Calculated properties

Cu(P(CH3)3)(acac) adsorbed on Al-terminated θ-CuAl2(001) precovered with 10.9 Al per nm², 1.83 nm² cell, acac: acetylacetonate by rev-vdW-DF2 (remark: the surface itself rearranges; an adsorbed state may be short-lived; it may split as it lands) -> shortest Cu-Al distance (adsorbate Cu, surface Al) 2.46 Å, shortest O-Al distance (adsorbate O, surface Al) 1.80 Å, shortest C-Al distance (adsorbate C, surface Al) 2.08 Å, maximum C–C bond distance in the adsorbate 1.53 Å, adsorbate Cu–O bond length 2.19 Å, longest C-O bond length in the adsorbate 1.47 Å